double perovskite Ba2O6ScTa, neutral vacancy on the O sublattice, oxygen-rich environment / r²SCAN / unrelaxed defect formation energy: 7.03 eV / variation of the total magnetic moment: 0.0 μB
wurtzite GaN, F-Zn pair (F_N–Zn_Ga) / r²SCAN / metastable E(0/−1) - E_VBM: 2.32 eV
β-Ga2O3, W replacing Ga, 4i site at (0.34, 0, 0.19) / HSE06 / ZPL of the conduction-band-to-defect transition (initial charge state +3): 2.50 eV / Franck-Condon shift dFC for capture of an electron by a center of charge +3: 1.07 eV / mean energy of the phonons coupled to electron capture by a center of charge +3: 82 meV / S (Huang–Rhys, lower bound) for e⁻ capture at q = +3: 13.0 / classical barrier for electron capture by multiphonon emission at a center of charge +3: 0.48 eV / emission peak energy for radiative electron capture in charge state +3: 1.43 eV
Hf2In(103) slab (I4/mmm), Hf2In-terminated, with Hf2In beneath / r²SCAN / work function φ: 4.32 eV
Ga2InSb3 (Cc), Ni replacing Ga, 4a (0.0, 0.42, -0.0), allowed μi giving the lowest defect ΔHf / r2SCAN+rVV10 with HSE06 band edges / defect formation energy with EF halfway between the VBM and CBM: 1.31 eV
Ca4N4Si (P21/c), Si self-interstitial / DD-RSH-CAM / E(+4/+3) - E_VBM: 0.64 eV / E_CBM - E(+4/+3): 2.29 eV / E(+1/−1) - E_VBM: 2.31 eV / E_CBM - E(+1/−1): 0.62 eV / E(−1/−2) - E_VBM: 2.87 eV / E_CBM - E(−1/−2): 0.06 eV
AgGaMgSe3 (Cm), vanadium replacing Mg / r2SCAN+rVV10 with HSE06 band edges / PL FWHM (300 K, hole capture, initial charge 0): 0.31 eV
Al2Cu3GaSe6(001) slab (C2), CuAlSe2-terminated, with CuGaSe2, CuAlSe2 and CuAlSe2 beneath and, on the other side, CuGaSe2-terminated, with CuAlSe2 and CuAlSe2 beneath / r²SCAN / averaged surface energy E_surf: 0.45 J m-2 / average tensile surface stress (τ11 + τ22)/2: 0.5 N/m
C4H12N2O10P2V2(011) slab (P21/c), O-terminated, with H beneath, from the bulk band edges / r2SCAN+U+rVV10 / ionization potential: 5.77 eV
Br2H2Th (R-3m) / HSE06 / computed Eg (1L): 3.82 eV
SeTe2Zn3(13-3) slab (Cc), Zn-terminated, with Zn4Te4Se2 beneath, from the bulk band edges / HSE06 / electron affinity χ: 3.55 eV
GaMg2N4P (Pmn21), C replacing N, Wyckoff position 4b at (0.22, 0.81, 0.09) / r2SCAN with HSE06 band edges / FWHM at room temperature of the luminescence from electron capture by a centre of charge 0: 0.60 eV